| formula | symmetry | functional | remark | result |
|---|---|---|---|---|
| Fe8Pt | I4/mmm | r2SCAN | - | net magnetization 2.49 μ_B/atom |
| Fr2RbLuF6 | Fm-3m, #225 | HSE06 | - | theoretical Eg^dir 7.79 eV; theoretical energy gap including spin-orbit interaction 7.56 eV; theoretical lowest direct energy gap with spin–orbit effects 7.61 eV |
| CsSrSmBr6 | P-31c, #163 | r2SCAN+rVV10 | 4f levels left out | theoretical band gap Eg 5.03 eV |
| Ca2AgAu | Pmc2_1, #26 | r2SCAN | - | C11 73.4 GPa; C12 40.3 GPa; C13 38.7 GPa; C22 71.2 GPa; C23 30.9 GPa; C33 57.1 GPa |
| Ag3Sc3TiS8 | R-3m, #166 | r2SCAN | - | E(VB) − E(VB−1) 0.00 eV |
| Na2MnCl5 | Cmcm, #63 | r2SCAN+U+rVV10 | - | mh* (∥ a) 0.66 m_0; hole mass parallel to the c-axis 18 m_0 |
| ScRhO3 | Pnma | r2SCAN | - | mh* (∥ a) 1.8 m_0; hole mass parallel to the c-axis 2.3 m_0; effective mass of holes in the b direction 3.4 m_0 |
| C12H20CoN2O12 | P-1 | r2SCAN+U+rVV10 | - | magnitude of CQ(Co) 103 MHz; highest pure quadrupole resonance frequency of cobalt 21.4 MHz |
| W2AlSi3 | P4mm | r2SCAN | - | N(EF) including spin-orbit coupling 0.32 per eV per atom; E_coh with spin-orbit coupling 5.71 eV per atom |
| Y3BC3 | Cmcm, #63 | r2SCAN | - | ΔEf -0.58 eV per atom |
| K2ZrI2Br4 | C2/m | r2SCAN+rVV10 | - | Vzz at the K nucleus -0.197 ×10²¹ V/m²; asymmetry parameter η of the K EFG tensor 0.93; magnitude of CQ(K) 0.287 MHz; highest pure quadrupole resonance frequency of potassium 0.163 MHz; Vzz at the Zr nucleus 3.72 ×10²¹ V/m²; asymmetry parameter η of the Zr EFG tensor 0.17 |
| Ti3NbSb | P-1, #2 | r2SCAN | - | C44 61.6 GPa; C55 58.8 GPa; C66 36.6 GPa; C14 15.9 GPa; C15 13.6 GPa; C16 -13.0 GPa |